At the RPBE on r2SCAN geometries level, dissolved Sn in HfB2 (space group P6/mmm) (rich limits set by the pure elements or spontaneous vacancies, ignoring other compounds) (remark: the same calculation in r2SCAN missed its lab check; may not be converged with the cell's size; this route is in doubt) shows an activation energy for Hf-vacancy-mediated diffusion at equilibrium under Hf-rich conditions, referenced to the most stable site of 9.56 eV and a Q (V_Hf mechanism, equilibrium, B-rich, from the most stable site) of 6.24 eV.